Simulation summary

We ran r²SCAN on Lu at the Ti position in L12 Rh₃Ti (doped with 25% lutetium) and found that its density of states within about 0.4 eV of the Fermi level is 0.876 states/eV per atom.
We ran HSE06 on the Ga₃NiSr (100) surface (space group No. 107) (4.3 Å thick film) (remark: doubtful: it includes the strain energy of another functional's geometry) and found that its surface energy is 0.97 J/m².
We ran r²SCAN on Pb at the Nb position in IrNb₃ (space group No. 223) (1 of 24 replaced) and found that its substitution energy is 1.80 eV.
When Hf₂YCa₃As₆ (space group No. 12) is calculated with MS0, the density of states within about 0.4 eV of the Fermi level is 0.267 states/eV per atom.